CHCC adsorbed on the Ir (211) facet / rev-vdW-DF2 / nearest surface Ir distance from adsorbate C 2.02 Å / longest C-C bond length in the adsorbate 1.39 Å / r(C–H) within the adsorbate 1.09 Å
CH3N(CH2)CH3(ads) on IrAl(110) with Al/Ir termination / rev-vdW-DF2 / nearest surface Ir distance from adsorbate C 2.16 Å / nearest surface Al distance from adsorbate N 2.07 Å / maximum C–N bond distance in the adsorbate 1.52 Å
adsorbed CH2CCH2 on the Si-terminated (011) facet of IrSi (axes chosen so that b < a < c) / rev-vdW-DF2 / nearest surface Ir distance from adsorbate C 2.27 Å / nearest surface Si distance from adsorbate C 1.91 Å / maximum C–H bond distance in the adsorbate 1.10 Å / longest C-C bond length in the adsorbate 1.53 Å